DFT results

Within r²SCAN+rVV10, aluminum-doped Hf₀.₅Zr₀.₅O₂, antipolar orthorhombic phase (Pbca), 12.5% of cation sites doped, 3.12% of oxygen sites vacant as compensation (epitaxially strained to the (001) plane of the polar phase at 0% biaxial strain, in its own lowest-energy orientation, single Hf₁₄Zr₁₄Al₄O₆₂ SQS) (remark: not checked against measurements; a more distorted form of the stress-free polar phase is lower) is found to have a film energy relative to the polar orthorhombic phase (Pca2_1) film of -0.3 meV per formula unit. the tetragonal (P42/nmc) phase of Hf₀.₅Zr₀.₅O₂ doped with Sr on 3.12% of cation sites, with 1.56% of the O sites vacant for charge compensation (epitaxially strained to the (001) plane of the polar phase at -1% biaxial strain, in its own lowest-energy orientation, single Zr₁₆Hf₁₅SrO₆₃ SQS) was studied in HSE06 on r²SCAN+rVV10 geometries (remark: the same calculation in r2SCAN+rVV10 missed its lab check), where its film energy relative to the polar orthorhombic phase (Pca2_1) film equals 40.9 meV per formula unit. Within r²SCAN+rVV10, polar orthorhombic (Pca21) ZrO2 with Sc on 12.5% of the cation sites and compensating vacancies on 3.12% of the O sites (clamped to the polar phase's (111) plane at 0% biaxial strain, in its own lowest orientation, one quasi-random Zr28Sc4O62 cell) (remark: not checked against measurements; the polar phase is strongly distorted; the best-oriented polar phase is strongly distorted) is found to have a film energy relative to the polar orthorhombic phase (Pca2_1) film of 0.0 meV per formula unit. Within HSE06 on r²SCAN+rVV10 geometries, La-doped polar orthorhombic HfO₂ (Pca2₁) with La on 12.5% of cation sites and charge-compensating vacancies on 3.12% of O sites (epitaxially strained to the (111) plane of the polar phase at 0% biaxial strain, in its own lowest-energy orientation, single Hf₂₈La₄O₆₂ SQS) (remark: not checked against measurements) is found to have a film energy relative to the polar orthorhombic phase (Pca2_1) film of 0.0 meV per formula unit. Within PBEsol, monoclinic (P21/c) Hf0.5Zr0.5O2 with uncompensated vacancies on 3.12% of the O sites (clamped to the polar phase's (001) plane at -2% biaxial strain, in its own lowest orientation, one quasi-random Hf16Zr16O62 cell) (remark: not checked against measurements) is found to have a film energy relative to the polar orthorhombic phase (Pca2_1) film of -35.6 meV per formula unit. Within PBEsol, t-HfO₂ (space group P42/nmc) with uncompensated vacancies on 3.12% of the O sublattice (pseudomorphic to the polar phase's (111) plane biaxially strained by 0%, adopting its own minimum-energy orientation, Hf₃₂O₆₂ cell) (remark: the same calculation in r2SCAN+rVV10 missed its lab check) is found to have a film energy relative to the polar orthorhombic phase (Pca2_1) film of 68.3 meV per formula unit. polar orthorhombic (Pca21) HfO2 with Ti on 6.25% of the cation sites (clamped to the polar phase's (001) plane at +1% biaxial strain, in its own lowest orientation, one quasi-random Hf30Ti2O64 cell) was studied in HSE06 on r²SCAN+rVV10 geometries (remark: not checked against measurements), where its film energy relative to the polar orthorhombic phase (Pca2_1) film equals -2.2 meV per formula unit. the tetragonal (P42/nmc) phase of ZrO₂ doped with Ga on 6.25% of cation sites, with 1.56% of the O sites vacant for charge compensation (epitaxially strained to the (111) plane of the polar phase at +1% biaxial strain, in its own lowest-energy orientation, single Zr₃₀Ga₂O₆₃ SQS) was studied in r2SCAN (remark: the same calculation in r2SCAN+rVV10 missed its lab check), where its film energy relative to the polar orthorhombic phase (Pca2_1) film equals 3.3 meV per formula unit.